Si(100)-(2×1), with one Br on each dimer atom, etch step Br2(g) → Br (held as an anion, near the surface but with no covalent bond to it) + Br (on its neighbour Si and the site's own Si), with the surface's Si-Si (the named bond) parted (the first reaction of Br2 near the Si-Si back bond of (*Si)2SiBr2; once the site has reacted with 1 Br2), 1.18 nm² cell; transition-state theory on RPBE//r2SCAN+rVV10 (remark: r2SCAN+rVV10 missed its lab check on barriers; another bond may react more easily; includes the strain of a crowded layer; one ligand starts as a bridge to another atom); log10 of the rate per empty site in s⁻¹ for gas-phase reactant at 1 Torr crossing the barrier at 25 °C -36.8; log10 of the rate per empty site in s⁻¹ for gas-phase reactant at 1 Torr crossing the barrier at 250 °C -20.2; log10 of the rate per empty site in s⁻¹ for gas-phase reactant at 1 Torr crossing the barrier at 600 °C -11.2
α-cristobalite SiO2(101) with 4.9 Si-H per nm², etch step (*O)3SiH + HF(g) → (*O)3SiF + H2(g) (HF replacing H), computational cell spanning 1.63 nm² in the surface plane; transition-state theory on r2SCAN+rVV10 (remark: this method missed its lab check on barriers); log10 reaction rate (s⁻¹ per free site, from gas, 1 Torr, 25 °C) -15.6; log10 reaction rate (s⁻¹ per free site, from gas, 1 Torr, 250 °C) -7.6; log10 reaction rate (s⁻¹ per free site, from gas, 1 Torr, 600 °C) -3.3; log₁₀ of the surface reaction rate constant k (s⁻¹) from the adsorbed state at 25 °C -11.4; log₁₀ of the surface reaction rate constant k (s⁻¹) from the adsorbed state at 250 °C -1.3; log₁₀ of the surface reaction rate constant k (s⁻¹) from the adsorbed state at 600 °C 4.0
amorphous Si3N4 with 4.3 F and 4.3 NH per nm², etch step (*N)SiF3 + HCl(g) → *NH + SiClF3(g) (HCl breaking the last Si-N back bond; once the site has reacted with 2 HF), at the Si that starts bonded to F at 1.57, F at 1.57, F at 1.58 and N at 1.68 Å, whose 1.68 Å bond breaks, 1.16 nm² cell; transition-state theory on RPBE//r2SCAN+rVV10 (remark: r2SCAN+rVV10 missed its lab check on barriers; its edge-sharing tetrahedra may be unusually reactive; one patch of a glass that a learned potential made; one site of one small amorphous model; the reference surface relaxed to a lower form; the surface is metastable, as it has a lower form); log10 reaction rate (s⁻¹ per free site, from gas, 1 Torr, 25 °C) -21.2; log10 reaction rate (s⁻¹ per free site, from gas, 1 Torr, 250 °C) -11.4; log10 reaction rate (s⁻¹ per free site, from gas, 1 Torr, 600 °C) -6.1
F-covered monoclinic HfO2(-111), 18.3 F atoms/nm², ligand transfer F* + SiCl4 → Cl* + SiFCl3, which hands Cl to a top Hf atom (originally bonded to 5 F and 3 O), simulation cell with a 1.31 nm² cross-section parallel to the surface; transition-state theory on r2SCAN+rVV10 (remark: this method missed its lab check on barriers; the starting site has a lower form; the surface is metastable, as it has a lower form); log10 of the rate per empty site in s⁻¹ for gas-phase reactant at 1 Torr crossing the barrier at 150 °C -8.3; log10 of the rate per empty site in s⁻¹ for gas-phase reactant at 1 Torr crossing the barrier at 250 °C -6.7; log10 of the rate per empty site in s⁻¹ for gas-phase reactant at 1 Torr crossing the barrier at 350 °C -5.5; log10 k (k in s⁻¹) at 150 °C, starting from the adsorbed state -2.3; log10 k (k in s⁻¹) at 250 °C, starting from the adsorbed state 0.3; log10 k (k in s⁻¹) at 350 °C, starting from the adsorbed state 2.0
clean germanium (001) 2×1 surface under an equibiaxial in-plane strain of −3.0%, reaction Ge2H6(g) → GeH3* + GeH3* (dissociative adsorption; the two halves go to facing atoms of two dimer rows) at whichever two nearby dimer atoms give the lowest path (bare Ge and bare Ge), cell cross-section 2.41 nm² parallel to the surface; transition-state theory on r2SCAN+rVV10 (remark: this method missed its lab check on barriers); base-10 logarithm of the per-site rate (s⁻¹, per free site) of barrier crossing from the gas at 1 Torr and 300 °C 0.7; base-10 logarithm of the per-site rate (s⁻¹, per free site) of barrier crossing from the gas at 1 Torr and 400 °C 0.8; base-10 logarithm of the per-site rate (s⁻¹, per free site) of barrier crossing from the gas at 1 Torr and 500 °C 0.9; log10 k (s⁻¹) for barrier crossing from the adsorbed state, 300 °C 6.7; log10 k (s⁻¹) for barrier crossing from the adsorbed state, 400 °C 7.6; log10 k (s⁻¹) for barrier crossing from the adsorbed state, 500 °C 8.2
otherwise H-covered Ge(001) with a (2×1) reconstruction, reaction Si2H6(g) → SiH3* + SiH3* (dissociative adsorption; SiH3 goes to the Ge atom and SiH3 to the Si atom) at the two atoms of one dimer (bare Ge and bare Si), cell cross-section 2.56 nm² parallel to the surface; transition-state theory on rev-vdW-DF2//r2SCAN+rVV10 (remark: r2SCAN+rVV10 missed its lab check on barriers); base-10 logarithm of the per-site rate (s⁻¹, per free site) of barrier crossing from the gas at 1 Torr and 300 °C -0.8; base-10 logarithm of the per-site rate (s⁻¹, per free site) of barrier crossing from the gas at 1 Torr and 400 °C -0.4; base-10 logarithm of the per-site rate (s⁻¹, per free site) of barrier crossing from the gas at 1 Torr and 500 °C -0.1; log10 k (s⁻¹) for barrier crossing from the adsorbed state, 300 °C 6.1; log10 k (s⁻¹) for barrier crossing from the adsorbed state, 400 °C 7.0; log10 k (s⁻¹) for barrier crossing from the adsorbed state, 500 °C 7.7
bare bixbyite In2O3(111), etch step CHF3(g) → CHF2 (on 1 O) + F (on 2 In) (CHF3 breaking its C-F bond), 1.78 nm² cell; transition-state theory on r2SCAN+rVV10 (remark: not checked against measurements); log10 reaction rate (s⁻¹ per free site, from gas, 1 Torr, 25 °C) -17.5; log10 reaction rate (s⁻¹ per free site, from gas, 1 Torr, 250 °C) -8.7; log10 reaction rate (s⁻¹ per free site, from gas, 1 Torr, 600 °C) -3.7; log₁₀ of the surface reaction rate constant k (s⁻¹) from the adsorbed state at 25 °C -16.6; log₁₀ of the surface reaction rate constant k (s⁻¹) from the adsorbed state at 250 °C -3.6; log₁₀ of the surface reaction rate constant k (s⁻¹) from the adsorbed state at 600 °C 3.3
otherwise H-covered Si(001)-2×1, with one P atom just under the site, reaction SiH2Cl2(g) → SiH2Cl* + Cl* (dissociative adsorption) at the two atoms of one dimer (bare Si and bare Si), 2.36 nm² cell; transition-state theory on r2SCAN+rVV10 (remark: this method missed its lab check on barriers; a lower path may exist); base-10 logarithm of the per-site rate (s⁻¹, per free site) of barrier crossing from the gas at 1 Torr and 400 °C 1.5; base-10 logarithm of the per-site rate (s⁻¹, per free site) of barrier crossing from the gas at 1 Torr and 600 °C 1.6; base-10 logarithm of the per-site rate (s⁻¹, per free site) of barrier crossing from the gas at 1 Torr and 800 °C 1.6; base-10 logarithm of the per-site rate (s⁻¹, per free site) of barrier crossing from the gas at 1 Torr and 1000 °C 1.7; log10 k (s⁻¹) for barrier crossing from the adsorbed state, 400 °C 10.2; log10 k (s⁻¹) for barrier crossing from the adsorbed state, 600 °C 10.6
InP(100)-(2×2), ending in P dimers with one H each, etch step *PH + HF(g) → F (on 2 In) + *PH-H (HF splitting its H-F bond), simulation cell with a 1.39 nm² cross-section parallel to the surface; transition-state theory on HSE06-D3(BJ)//r2SCAN+rVV10 (remark: not checked against measurements); log10 of the rate per empty site in s⁻¹ for gas-phase reactant at 1 Torr crossing the barrier at 25 °C -3.4; log10 of the rate per empty site in s⁻¹ for gas-phase reactant at 1 Torr crossing the barrier at 250 °C -0.7; log10 of the rate per empty site in s⁻¹ for gas-phase reactant at 1 Torr crossing the barrier at 600 °C 0.7; log10 k (k in s⁻¹) at 25 °C, starting from the adsorbed state 0.2; log10 k (k in s⁻¹) at 250 °C, starting from the adsorbed state 5.1; log10 k (k in s⁻¹) at 600 °C, starting from the adsorbed state 7.7
bare MgO(100), etch step CH3Cl(g) → CH3 (on 1 O) + Cl (on 1 Mg) (CH3Cl breaking its C-Cl bond), 1.41 nm² cell; transition-state theory on r2SCAN+rVV10 (remark: not checked against measurements); log10 reaction rate (s⁻¹ per free site, from gas, 1 Torr, 25 °C) -20.8; log10 reaction rate (s⁻¹ per free site, from gas, 1 Torr, 250 °C) -10.6; log10 reaction rate (s⁻¹ per free site, from gas, 1 Torr, 600 °C) -5.1; log₁₀ of the surface reaction rate constant k (s⁻¹) from the adsorbed state at 25 °C -16.8; log₁₀ of the surface reaction rate constant k (s⁻¹) from the adsorbed state at 250 °C -4.3; log₁₀ of the surface reaction rate constant k (s⁻¹) from the adsorbed state at 600 °C 2.4
otherwise H-terminated 4H-SiC(0001) with bilayer steps, reaction SiH3CH3(g) → SiH2CH3* + H* (dissociative adsorption; SiH2CH3 goes to the C atom and H to the Si atom) at an atom of a step's edge and a top atom bonded to it (bare C and bare Si), cell cross-section 2.62 nm² parallel to the surface; transition-state theory on r2SCAN+rVV10 (remark: this method missed its lab check on barriers); base-10 logarithm of the per-site rate (s⁻¹, per free site) of barrier crossing from the gas at 1 Torr and 1100 °C 2.6; base-10 logarithm of the per-site rate (s⁻¹, per free site) of barrier crossing from the gas at 1 Torr and 1350 °C 2.5; base-10 logarithm of the per-site rate (s⁻¹, per free site) of barrier crossing from the gas at 1 Torr and 1600 °C 2.5; log10 k (s⁻¹) for barrier crossing from the adsorbed state, 1100 °C 10.8; log10 k (s⁻¹) for barrier crossing from the adsorbed state, 1350 °C 10.9; log10 k (s⁻¹) for barrier crossing from the adsorbed state, 1600 °C 11.1
(10-10) face of GaN with no preadsorbed species, etch step CH3F(g) → CH3 (on 1 N) + F (on 1 Ga) (CH3F breaking its C-F bond), computational cell spanning 0.99 nm² in the surface plane; transition-state theory on rev-vdW-DF2//r2SCAN+rVV10 (remark: not checked against measurements); log10 reaction rate (s⁻¹ per free site, from gas, 1 Torr, 25 °C) -7.7; log10 reaction rate (s⁻¹ per free site, from gas, 1 Torr, 250 °C) -3.3; log10 reaction rate (s⁻¹ per free site, from gas, 1 Torr, 600 °C) -0.6; log₁₀ of the surface reaction rate constant k (s⁻¹) from the adsorbed state at 25 °C -5.8; log₁₀ of the surface reaction rate constant k (s⁻¹) from the adsorbed state at 250 °C 2.0; log₁₀ of the surface reaction rate constant k (s⁻¹) from the adsorbed state at 600 °C 6.2
otherwise H-terminated Si0.25Ge0.75(001)-(2×1), reaction SiH2Cl2(g) → SiH2Cl* + Cl* (dissociative adsorption) at the two atoms of one dimer (bare Si and bare Si), cell cross-section 2.51 nm² parallel to the surface; transition-state theory on HSE06-D3(BJ)//r2SCAN+rVV10 (remark: r2SCAN+rVV10 missed its lab check on barriers; one random arrangement of the alloy); base-10 logarithm of the per-site rate (s⁻¹, per free site) of barrier crossing from the gas at 1 Torr and 300 °C 4.6; base-10 logarithm of the per-site rate (s⁻¹, per free site) of barrier crossing from the gas at 1 Torr and 400 °C 4.2; base-10 logarithm of the per-site rate (s⁻¹, per free site) of barrier crossing from the gas at 1 Torr and 500 °C 3.8; log10 k (s⁻¹) for barrier crossing from the adsorbed state, 300 °C 10.7; log10 k (s⁻¹) for barrier crossing from the adsorbed state, 400 °C 10.8; log10 k (s⁻¹) for barrier crossing from the adsorbed state, 500 °C 10.9
adsorbate-free CoSi2(111) slab with a Si–Co–Si surface trilayer, etch step HBr(g) → Br (on 1 Co and 1 Si) + H (on 1 Co and 1 Si) (HBr breaking its H-Br bond), simulation cell with a 1.10 nm² cross-section parallel to the surface; transition-state theory on r2SCAN+rVV10 (remark: not checked against measurements); log10 of the rate per empty site in s⁻¹ for gas-phase reactant at 1 Torr crossing the barrier at 250 °C 4.7; log10 of the rate per empty site in s⁻¹ for gas-phase reactant at 1 Torr crossing the barrier at 600 °C 4.2